DFT results

Ru substituting for Ni at the coincidence interface of NiAl(110) with O-terminated α-quartz SiO2(0001), one solute atom per 1.74 nm², matched at 15:8 surface cells, rotated by 30°, SiO2 strained by 2.9% and 0.8% by RPBE (remark: not checked against measurements; an idealized interface, with no sites tried inside the SiO2; the partner has distorted) => minimum segregation energy over all sites, relative to a substitutional site in bulk NiAl (negative if bound) -0.34 eV